Computed values

optB88-vdW//rev-vdW-DF2 predicts that the H-transfer step from adsorbed CH3N(C)CH2 to the Ni(111) surface, CH3N(C)CH2* → CH3N(C)CH* + H* (remark: not checked against measurements) has a reaction energy (each species adsorbed separately) of 0.19 eV. rev-vdW-DF2 gives the reaction Ru(C2H5)Cp(CO)* → RuCp(CO)* + C2H5* on Ru(10-15) (remark: this method puts whole depositions too far uphill) a reaction energy (each species adsorbed separately) of -0.70 eV. r2SCAN+rVV10//rev-vdW-DF2 predicts that SiH4* + Br* → SiH3* + HBr* on Mo(111) (remark: not checked against measurements) has a reaction energy (each species adsorbed separately) of 0.71 eV. rev-vdW-DF2 gives the F-transfer step from adsorbed RhF6 to the Rh(111) surface, RhF6* → RhF5* + F* (remark: this method puts whole depositions too far uphill) a reaction energy (each species adsorbed separately) of -1.20 eV. r2SCAN+rVV10 predicts that the reaction O-H* + Mo(NtBu)2(NMe2)2 → O-Mo(NtBu)2(NMe2)* + HNMe2 (Mo(NtBu)2(NMe2)2 = bis(tert-butylimido)bis(dimethylamido)molybdenum) at a full inhibitor layer of ethanol (bound by EtOH + OH* → C2H5O* + H2O; 5.4 per nm²), less one molecule per cell, on amorphous Al2O3 with 7.2 OH per nm² (1.11 nm² cell) (remark: not checked against measurements; one patch of a glass that a learned potential made; the slab has a lower form) has a reaction energy (from the separated reactants to the adsorbed products) of 0.56 eV and a reaction energy (from the separated reactants to the separated products) of 1.05 eV. r2SCAN+rVV10 predicts that the reaction P=O + H2O → P(OH)-OH of one molecule with one P=O bond in phosphosilicate glass with one P to eight Si (modelled as Si32P4O74) (at one 1.45 Å bond picked as typical, with the attacked P bonded to O at 1.45, O at 1.55, O at 1.55 and O at 1.59 Å, and the double bond's O to 1 P) (remark: this method missed its lab check on reaction energies; the glass is a bond-switching model) has a reaction energy (from the free gas and the empty glass, negative if favourable) of 0.37 eV. HSE06-D3(BJ)//r2SCAN+rVV10 gives the reaction F* + HfCp(NMe2)3 → NMe2* + Hf(C5H5)F(NMe2)2 (HfCp(NMe2)3 = (cyclopentadienyl)tris(dimethylamido)hafnium) on a-SiO2 with 4.1 F/nm² (1.45 nm² surface unit cell) (remark: not checked against measurements; one patch of a glass that a learned potential made; the slab has a lower form) a reaction energy (from the separated reactants to the adsorbed products) of -1.37 eV, a reaction energy (from the separated reactants to the separated products) of -0.66 eV and a desorption energy of the gaseous product of 0.71 eV. HSE06-D3(BJ)//r2SCAN+rVV10 predicts that the reaction N-H* + Ru(tmm)(CO)3 → N-Ru(CO)3(tmm·H)* (Ru(tmm)(CO)3 = tricarbonyl(trimethylenemethane)ruthenium) at a full inhibitor layer of CF3COOH (bound by CF3COOH + NH2* → C2O2F3* + NH3; 3.4 per nm²) on amorphous Si3N4 with 4.3 NH2 and 4.3 NH per nm² (1.16 nm² cell) (remark: not checked against measurements; its edge-sharing tetrahedra may be unusually reactive; one patch of a glass that a learned potential made; the slab has a lower form) has a reaction energy (from the separated reactants to the adsorbed products) of 1.01 eV. rev-vdW-DF2//r2SCAN+rVV10 gives the reaction [C5H7O2]* + Hf(NEtMe)4 → NEtMe* + [C5H7O2]Hf(NEtMe)3* (Hf(NEtMe)4 = tetrakis(ethylmethylamido)hafnium) at a full inhibitor layer of acetylacetone (enol) (bound by Hacac → C5H7O2* + ½ H2; 2.7 per nm²) on bare Cu(111) slab (1.48 nm² surface unit cell) (remark: not checked against measurements) a reaction energy (from the separated reactants to the adsorbed products) of -0.34 eV. r2SCAN+rVV10 predicts that the reaction BuPO3H2 → O2P(OH)Bu* + H* (by O-H scission; BuPO3H2 = butylphosphonic acid) on a-TiO2 (4.1 OH/nm²) (1.46 nm² surface unit cell) (remark: not checked against measurements; one patch of a glass that a learned potential made) has a reaction energy (from the separated reactants to the adsorbed products) of -2.41 eV. HSE06-D3(BJ)//r2SCAN+rVV10 predicts that the etch step H(g) → H (on its neighbour Si), with the surface's Ge-Si parted (the first reaction of H• near the Ge-Si dimer bond of (*Si)2(*SiCl)GeCl) on Si0.5Ge0.5(100)-(2×1), with one Cl on each dimer atom (at a site where one Si atom starts bonded to Cl at 2.04, Ge at 2.38, Ge at 2.39, Ge at 2.46 Å, 1.22 nm² cell) (remark: not checked against measurements; its electronic state is in doubt; one random arrangement of the alloy) has a reaction energy (from the separated reactants to the product) of -1.03 eV. HSE06-D3(BJ)//r2SCAN+rVV10 predicts that the etch step (*Si)SiBr3 + HBr(g) → *SiH + SiBr4(g) (HBr breaking the last Si-Si back bond; once the site has reacted with 2 HBr) on silicon (100) surface in the 2×1 reconstruction with one hydrogen atom at each end of every dimer (1.18 nm² supercell) (remark: not checked against measurements; may include the relief of strain in an etched pit) has a reaction energy (from the separated reactants to the separated products) of -0.53 eV, a reaction energy (from the separated reactants to the adsorbed products, before desorption) of -1.17 eV and a desorption energy of the gaseous product of 0.64 eV. RPBE//rev-vdW-DF2 predicts that the reaction H2O* + Cl* → HCl* + OH* on Al/Ir-terminated IrAl(110) (remark: not checked against measurements) has a reaction energy (each species adsorbed separately) of 0.74 eV. rev-vdW-DF2 predicts that the reaction (CH3)3CNH2* → CH3C(CH2)(CH3)NH2* + H* on N/Ti-terminated TiN(100) (remark: not checked against measurements) has a reaction energy (each species adsorbed separately) of 0.90 eV. optB88-vdW//rev-vdW-DF2 predicts that the reaction AlH(N(CH3)2)* → Al(N(CH3)2)* + H* on Al-terminated Al3Ti(110) (remark: this method puts whole depositions too far uphill) has a reaction energy (each species adsorbed separately) of 0.56 eV. r2SCAN+rVV10//rev-vdW-DF2 predicts that the reaction Co(acac)3* → Co(acac)2* + acac* on Co/Si-terminated CoSi(100) (acac: acetylacetonate) (remark: this method puts whole depositions too far uphill; the slab's lower magnetic state isn't used) has a reaction energy (each species adsorbed separately) of -1.53 eV. r2SCAN+rVV10//rev-vdW-DF2 predicts that the reaction Ti(CH3NCH2)* → Ti* + CH3NCH2* on Si-terminated TiSi(210) (axes b < c < a) (remark: this method puts whole depositions too far uphill) has a reaction energy (each species adsorbed separately) of 0.71 eV. RPBE//rev-vdW-DF2 gives IrF6* + Si* → IrF5* + SiF* on Ir(111) (remark: this method puts whole depositions too far uphill) a reaction energy (each species adsorbed separately) of -2.36 eV. rev-vdW-DF2 gives dissociation of adsorbed CH3O into HCHO* and H* on Si-terminated NbSi2(10-12) (remark: not checked against measurements; the surface itself rearranges) a reaction energy (each species adsorbed separately) of 0.26 eV. RPBE//rev-vdW-DF2 gives SiI2OCH(CH2N(CH3)2)(CH3)* → dmap* + SiI2* on Ni-terminated δ-Ni2Si(100) (b < a < c) (dmap: 1-dimethylamino-2-propoxide) (remark: not checked against measurements; a bond is so stretched that an adsorbate may be little more than its pieces) a reaction energy (each species adsorbed separately) of 0.36 eV. r2SCAN+rVV10//rev-vdW-DF2 gives Mo(NH2)Cl2* dissociation to Mo(NH2)Cl* and Cl* on the Mo/N termination of β-Mo2N(001) (remark: this method puts whole depositions too far uphill; the program warned about an electronic state) a reaction energy (each species adsorbed separately) of -0.18 eV. RPBE//r2SCAN+rVV10 gives the reaction H* + H* → H2(g) (recombinative desorption) with one atom from each of two neighbouring top atoms that aren't dimerised (GeH-H and GeH-H) on Ge(001)-(2×1):H at an in-plane strain of −1.5% (surface cell area 2.48 nm²) (remark: not checked against measurements) a reaction energy (to the separated products) of -0.31 eV, a reaction energy (to the adsorbed products, before desorption) of -0.33 eV and a desorption energy of the gaseous product of 0.02 eV. rev-vdW-DF2 gives the reaction AlCpI* → Al(Cp)* + I* on Al-terminated θ-CuAl2(001) (remark: this method puts whole depositions too far uphill) a reaction energy (each species adsorbed separately) of 0.12 eV. RPBE//r2SCAN+rVV10 predicts that the etch step *NiF + *F → NiF2(g) (the Ni is an adatom, and takes F from the terrace) on NiAl(110) with a terrace F coverage of 1.1 nm⁻² (surface unit cell of 0.92 nm²) (remark: not checked against measurements; the open-shell product is less sure) has a reaction energy (to the separated products) of 2.71 eV, a desorption energy of the gaseous product of 2.59 eV and a desorption energy of the gaseous product (from its lowest adsorbed form found) of 2.78 eV.